DFT results

the polar Pca2₁ phase of ZrO2 with 12.5 cat.% Bi and compensating vacancies on 3.12% of O sites (stress-free, one quasi-random Zr28Bi4O62 cell, uniform polarization reversal with oxygen crossing the cation planes, through Pbcm) was studied in r2SCAN+rVV10 (remark: not checked against measurements), where its barrier height for polarization switching equals 145.9 meV per formula unit, its energy of the polarization-reversed state with respect to the starting state, for a fixed dopant arrangement equals 28.5 meV per formula unit and its spontaneous polarisation along c, taken as half the switched charge equals 70.5 μC cm⁻².

Within DFT (LDA), Al,F-codoped polar orthorhombic ZrO2 (Pca2₁) with Al on 3.12% of cation sites and F on 1.56% of anion sites (stress-free, one quasi-random Zr31AlO63F cell, uniform polarization reversal with oxygen crossing the cation planes, through Pbcm) (remark: not checked against measurements) is found to have a barrier height for polarization switching of 123.7 meV per formula unit, an energy of the polarization-reversed state with respect to the starting state, for a fixed dopant arrangement of 0.1 meV per formula unit and a spontaneous polarisation along c, taken as half the switched charge of 68.1 μC cm⁻².